Within r2SCAN+rVV10, a lone iridium (Ir) atom on free-standing pristine monolayer 1H-MoS2, lattice stretched 2% in both in-plane directions (adatom binding site, substrate supercell of 81 atoms) is found to have an energy of the highest occupied state referenced to the atom-side vacuum level of -5.55 eV and a lowest unoccupied level relative to vacuum on the atom side of -5.22 eV.